{"formula": "SnIn4O8", "sg": "C2/m", "case": "-1.6% uniaxial strain along [001]", "xc": "vdW-DF-C09", "calculated minimum direct band gap [eV]": 1.036}
{"formula": "LiMg2AlTe4", "sg": "I-42m", "case": "at 1.5 GPa", "xc": "PBEsol", "calculated minimum direct band gap [eV]": 2.418}
{"formula": "AlCaNaH6", "sg": "F-43m", "xc": "DD-r2SCANH", "calculated minimum direct band gap [eV]": 4.365}
{"formula": "K2Ag2ZrSe4", "sg": "C2/m", "xc": "r2SCANh", "calculated minimum direct band gap [eV]": 0.875}
{"formula": "geikielite (TiMgO3)", "sg": "R-3", "xc": "r2SCAN+D3(BJ)-ATM", "calculated minimum direct band gap [eV]": 4.075, "lab value": "band gap = 3.7 eV (geikielite)"}
{"formula": "MgSiO3 post-perovskite", "xc": "PBEsol", "calculated minimum direct band gap [eV]": 4.949, "lab value": "MgSiO3 (enstatite, Pbca): band gap = 8.8 eV (300 K, normal-incidence specular reflectance)"}
{"formula": "Ag2BaSe2", "sg": "P-3m1", "case": "on the lattice of SrAg2Se2", "xc": "DD-r2SCANH", "calculated minimum direct band gap [eV]": 2.003}
{"formula": "InSe", "sg": "R-3m", "xc": "GW (G0W0 from r2SCAN)", "calculated minimum direct band gap [eV]": 1.371, "lab value": "InSe (layered): smallest direct gap = 1.42 eV (optical)"}
{"formula": "Ga5Sc3N8", "sg": "P3m1", "xc": "DD-RSH-CAM", "calculated minimum direct band gap [eV]": 3.741}
{"formula": "AlB3N4", "sg": "P-4m2", "case": "+1.5% uniaxial strain along [110]", "xc": "DD-RSH-CAM", "calculated minimum direct band gap [eV]": 5.585}
{"formula": "F", "sg": "Fmmm", "case": "at 2 GPa", "xc": "r2SCAN+D3(BJ)", "remark": "doubtful", "calculated minimum direct band gap [eV]": 3.037}
{"formula": "CdTe", "sg": "P42/mnm", "xc": "PBEsol+D3", "calculated minimum direct band gap [eV]": 0.697, "lab value": "CdTe (cubic, F-43m): band gap = 1.45 eV"}